Compound & System & Functional & Remark & E$_{seg}$ at the most stable site vs. the same site type in bulk NiAl (negative if bound) [eV] \\
\hline
Σ3 (112) symmetric tilt grain boundary about the [1-10] axis in CsCl-type NiAl, with Co substituting for Al & 1.24 at/nm² of solute & r²SCAN & not checked against measurements & -0.29 \\